First-principles data

We ran the study of doping limits (r2SCAN+rVV10, against HSE06's band edges) on ordered MgTe₀.₂₅S₀.₇₅ (P-6m2) and found that its p-type doping limit relative to the valence band maximum is -0.84 eV and its n-type doping limit (E_CBM − E_F) is 0.60 eV.
When HfO2: monoclinic HfO2 with 2 O added, in charge state −2, structure 826921 is calculated with PBEsol, the E − E_initial is 0.25 eV.
When AcMgNi₄ (F-43m) is calculated with r2SCAN, the mean atomic volume is 15.5 Å³/atom.
Measurements on SmSI (R-3m) find a density of 5.27 g/cm³ (rhombohedral, X-ray density). When SmSI (R-3m) is calculated with rev-vdW-DF2, the mass density is 5.26 g/cm^3 and the formation energy ΔE_cp relative to the most competing phases is 6 meV/atom.
We ran r2SCAN on TiIr (P4/mmm) and found that its net spin moment is 0.00 μB per atom.
When NaBiTeO₆ (P312) is calculated with r2SCAN+rVV10, the heat of formation is -1.23 eV/atom.
When NaVO₂(OH)₂ (Pbcn) is calculated with r2SCAN, the calculated band gap is 3.67 eV.
When ordered Na₂W₀.₆₂₅Mo₀.₃₇₅O₄ (Cmm2) is calculated with r2SCAN, the mass density is 4.63 g/cm^3, the formation energy ΔE_cp relative to the most competing phases is 0 meV/atom and the cohesive energy is 5.25 eV/atom.